Calculated properties

We ran PBEsol on AsBe2Na2Sb in P-6m2, no. 187 and found that its hole mass (harmonic mean over directions) is 0.307 m_e, its shear modulus (Hill average) is 28.87 GPa, its Young's modulus (Hill average) is 70.04 GPa, its elastic constant C11 is 136.3 GPa and its elastic constant C12 is 36.48 GPa. When Mg2Zn2Se3Te in P3m1 is calculated with PBE, the hole mass (harmonic mean over directions) is 0.438 m_e. We ran PBE on ordered W0.5Mo0.5O3 in P4/n, no. 85 ((001) in-plane biaxial strain of +1%) (remark: doubtful: the gap is so narrow that the bands may be inverted) and found that its hole mass (harmonic mean over directions) is 1.835 m_e. We ran PBE+D3(BJ) on beta-quartz O2Si ([1-100], [11-20] shear strain component = +1.5%) (remark: doubtful) and found that its hole mass (harmonic mean over directions) is 3.033 m_e. We ran LDA on GeSi11 in C2, no. 5 ([100], [010] shear strain component = +2.25%) (remark: doubtful: the gap is so narrow that the bands may be inverted) and found that its hole mass (harmonic mean over directions) is 0.218 m_e. When Al3SSe2 in Cm, no. 8 is calculated with PBE+D3(BJ), the hole mass (harmonic mean over directions) is 0.491 m_e. When monoclinic O2Zr in P2_1/c, no. 14 ((010) plane strained biaxially by -2.25%, remaining dimensions unchanged) is calculated with WC, the hole mass (harmonic mean over directions) is 1.496 m_e. When BaF6Rb2Zn in P4/mmm, no. 123 is calculated with PBEsol (remark: doubtful), the hole mass (harmonic mean over directions) is 0.904 m_e. When IK3Mo2O7 in P6_3/mmc, no. 194 is calculated with TPSS, the hole mass (harmonic mean over directions) is 5.755 m_e. When gamma-NOTa (under uniaxial strain of +0.8% in the [001] direction) is calculated with PBEsol (remark: doubtful), the hole mass (harmonic mean over directions) is 1.077 m_e. We ran r2SCAN+rVV10 on SSeSn in P-3m1, no. 164 and found that its hole mass (harmonic mean over directions) is 0.734 m_e. We ran PBEsol on O6Sb2W in Aea2, no. 41 ((010) in-plane biaxial strain of +2%) and found that its hole mass (harmonic mean over directions) is 2.073 m_e, its energy relative to the unstrained cell is 2.766 meV/atom and its mean in-plane stress, positive in tension is 1.491 GPa. When delafossite AgLuO2 in R-3m, no. 166 is calculated with r2SCAN (remark: doubtful), the hole mass (harmonic mean over directions) is 0.779 m_e. We ran GLLB-SC on PbCdTe2 in Pmn21 and found that its hole mass (harmonic mean over directions) is 0.314 m_e. We ran PBEsol on ordered Mg0.5Zn0.5O in P-4m2, no. 115 and found that its hole mass (harmonic mean over directions) is 0.799 m_e. We ran vdW-DF-C09 on Ruddlesden–Popper Li2Nb2O7Sr in I4/mmm, no. 139 ((001) in-plane biaxial strain of +3%) and found that its hole mass (harmonic mean over directions) is 1.775 m_e. We ran PBEsol on TiS2 in I-42d (at 0.5 GPa) (remark: doubtful) and found that its hole mass (harmonic mean over directions) is 1.959 m_e. Experiment gives unstrained InP (F-43m) a hole mass of 0.56 m_e (300 K). When InP ((001) in-plane biaxial strain of -2%) is calculated with PBE+D4, the hole mass (harmonic mean over directions) is 0.127 m_e, the energy relative to the unstrained cell is 5.690 meV/atom and the mean in-plane stress, positive in tension is -1.816 GPa. We ran r2SCAN+D3(BJ) on ordered Hf0.75Zr0.25Se2 in C2/m, no. 12 and found that its hole mass (harmonic mean over directions) is 0.539 m_e. When Mo2SSe2Te in P21/m is calculated with LAK, the hole mass (harmonic mean over directions) is 1.091 m_e. When ordered Mg0.4Zn0.6S in R3m, no. 160 ((0001) in-plane biaxial strain of -1.5%) is calculated with PBE, the hole mass (harmonic mean over directions) is 0.521 m_e. We ran PBE+D3(BJ) on kyawthuite (BiSbO4) in C2/c (remark: doubtful) and found that its hole mass (harmonic mean over directions) is 2.874 m_e. We ran PBEsol on a sheet of BiSb5Se3Te6 (-0.75% uniaxial strain along the shortest lattice vector) (remark: doubtful: the k-points may have missed a band edge, or a crossing of bands) and found that its hole mass (harmonic mean over directions) is 0.354 m_e. When SeTe2Zn3 in I-4m2, no. 119 (under uniaxial strain of +1.2% in the [001] direction) is calculated with LDA, the hole mass (harmonic mean over directions) is 0.166 m_e. When O6Si2Ti in C222, no. 21 ((001) in-plane biaxial strain of +1.5%) is calculated with PBEsol (remark: doubtful), the hole mass (harmonic mean over directions) is 2.306 m_e. When Na2PtH4 in I4/mmm (-1.5% biaxial strain in the (100) plane) is calculated with PBEsol (remark: doubtful), the hole mass (harmonic mean over directions) is 1.951 m_e. When Sn3GeSi2N8 in Pm (+0.8% biaxial strain in the (010) plane) is calculated with PBE+D3(BJ) (remark: doubtful), the hole mass (harmonic mean over directions) is 1.983 m_e. We ran revPBE on TiSiO4 in Cmmm and found that its hole mass (harmonic mean over directions) is 1.847 m_e. When HfO6Sr2Zr in P4/mmm, no. 123 is calculated with PBEsol (remark: doubtful), the hole mass (harmonic mean over directions) is 1.223 m_e. We ran r2SCAN on AlAs4Ga2In in Pm, no. 6 and found that its hole mass (harmonic mean over directions) is 0.149 m_e. We ran PBEsol on As4CdMg4Zn in Pm, no. 6 ((100) in-plane biaxial strain of -1%) and found that its hole mass (harmonic mean over directions) is 0.236 m_e, its energy relative to the unstrained cell is 1.423 meV/atom and its mean in-plane stress, positive in tension is -1.049 GPa. We ran MS2 on defect chalcopyrite HgGa2Se4 in I-4 (-1.5% uniaxial strain along [001]) and found that its hole mass (harmonic mean over directions) is 0.271 m_e.